First-principles data

Calculations on C_O in rutile tin(IV) oxide in P4_2/mnm, tetragonal (charge +3, spin 1/2, about C1 symmetry, nucleus: Sn with 6 O at 1.98 to 2.29 Å, 3.16 Å from the atom with the most spin) with hybrid DFT (HSE06) (remark: this charge is never the stable one; a lower, rearranged state exists; the isotropic part lacks core polarization) yield an isotropic ¹¹⁹Sn hyperfine coupling constant A_iso of -106 MHz and an anisotropic part (A∥ − a)/2 of the ¹¹⁹Sn hyperfine interaction of -6.73 MHz.